Simulation summary

With r2SCAN meta-GGA, we obtain for In4Al2NP5 (#6) a lattice constant a of 6.863 Å, a lattice parameter b of 3.966 Å and a unit cell dimension c of 9.721 Å.

With vdW-DF-C09, we obtain for a (110)-oriented surface of Ir2ZnGa (#123) (10.6 Å film) (remark: doubtful: it includes the strain energy of another functional's geometry) a γ_surf of 2.46 J m-2.

With DFT (PBEsol), we obtain for TaV4Si (#65) a V/N of 13.8 Å^3/atom.

Calculations on a (001)-oriented surface of LaAl3O6 (#15) (5.4 Å film) with HISS yield a calculated lowest direct bandgap of 5.800 eV.

With HSE06 hybrid DFT, we obtain for Hf substituting for Ga in wurtzite GaN (P63mc) (1 in 18) a calculated largest gap near EF of 2.989 eV and a calculated HOMO-LUMO gap of 0.000 eV. When undoped GaN (P63mc) is measured, the band gap is 3.44 eV (direct).

With r2SCAN meta-GGA, we obtain for Zr5NbFe3Zn3 (Cmm2) (remark: doubtful: the cell and its end members may not have kept one structure) an enthalpy of mixing ΔH_mix from the P4/mmm end members Nb2FeZn and Zr2FeZn of -6.945 meV/atom.

Calculations on a (010)-oriented surface of Pt2NiCuAl6 (#8) (4.1 Å film) with r2SCAN+rVV10 yield a γ_surf of 1.76 J m-2.

Calculations on substitutional nickel on the iron site (Ni_Fe) in W2FeB2 (#127) (1 in 6) with PBEsol+DMFT yield a max. long-lived d moment (PM state) of 1.503 Bohr magnetons and a largest equal-time local magnetic moment of any d shell of 2.127 Bohr magnetons.

With r2SCAN meta-GGA, we obtain for SrCuO2 (#63) a density of states N(E) averaged over approximately EF ± 0.2 eV of 0.168 states/eV per atom.

Calculations on a (001)-oriented surface of cubic dizirconium carbide (7.0 Å film) with vdW-DF3-opt1 (remark: doubtful: it includes the strain energy of another functional's geometry) yield a γ_surf of 1.99 J m-2.

With PET-OMAD-S (machine-learned potential), we obtain for Li2BaAsP (Fmm2) a V/N of 20.4 Å^3/atom.

Calculations on substitutional ruthenium on the palladium site (Ru_Pd) in A15 V3Pd (#223) (1 in 8) with mBEEF yield a density of states N(E) averaged over approximately EF ± 0.4 eV of 1.182 states/eV per atom.

Calculations on substitutional silver on the platinum site (Ag_Pt) (6-fold site) in RbPt2S3 (#166) (1 in 8) with HSE06 hybrid DFT (remark: doubtful: it includes the strain energy of another functional's geometry) yield a ΔE_sub of 3.25 eV.

Calculations on K2MnH6 (Fm-3m) with vdW-DF-cx+SOC (remark: doubtful) yield a conduction-band effective mass of 3.28 m_e.

With r2SCAN meta-GGA, we obtain for Ti4AlSiN2 (P-6m2) a density of states N(E) averaged over approximately EF ± 0.4 eV of 0.426 states/eV per atom.

Calculations on a neutral Ti-on-Al antisite in TiWMoAl (F-43m) (32-atom cell) with MVS yield a density of states N(E) averaged over approximately EF ± 0.4 eV of 0.714 states/eV per atom.